Calculated properties

Ba2LaTaO6 (Pmm2), at 2 GPa by r2SCAN -> lattice constant a 4.076 Å, lattice constant b 7.979 Å, lattice constant c 5.395 Å, density 6.536 g/cm³, mean distance to the nearest neighbour 2.136 Å
Fe6GaSb (P-6m2), spins alternating (0001) planes by r2SCAN (remark: doubtful: it includes the strain energy of another functional's geometry) -> energy relative to the ferromagnetic start 240.8 meV per Fe atom
SnPbSrBaO6 (I-4) by PBE -> mean electron effective mass 0.29 electron masses
Al4CuIr (Cmmm) by PBEsol -> volume 16.5 Å³ per atom